1. gallium zinc oxide (amorphous, 1 Ga per 2 Zn), Zn atom (bonded to 4 O; 3.54 Å from the defect) at an O vacancy (charge +2; the missing O was bonded to 1 Ga and 2 Zn; nearest metals Zn at 2.0 Å, Ga at 2.0 Å, Zn at 2.2 Å, Ga at 3.2 Å and Zn at 3.2 Å): DFT (r2SCAN) (remark: such values missed their lab check; a learned potential made the glass; includes a lasting rearrangement of the glass; the sign means little, as η is near 1) ⁶⁷Zn C_Q -27.2 MHz, EFG asymmetry parameter η 0.92
2. In-Ga-Zn oxide (amorphous, 5:1:6 metal atomic ratio), metal with the most spin at an O vacancy (charge +1): LAK on r²SCAN geometries (remark: not checked against measurements; a learned potential made the glass; the isotropic part lacks core polarization; such forms are almost never the stable ones; most sites may ionize in a larger cell; some sites aren't minima in HSE06; some sites have a separate and much higher structure than the next lower charge's) isotropic hyperfine coupling constant of ¹¹⁵In, mean over 11 sites where the atom is In 2804 MHz, minimum isotropic ¹¹⁵In hyperfine coupling constant among 11 sites where that atom is In 1300 MHz, ¹¹⁵In isotropic hyperfine constant A_iso (highest of the 11 sites at which that atom is In) 4748 MHz, variation (1σ) of the isotropic hyperfine coupling constant of the ¹¹⁵In nucleus over 11 sites where that metal is In 1029 MHz, ¹¹⁵In isotropic hfc, mean over 7 sites where it bonds to 4 O 2304 MHz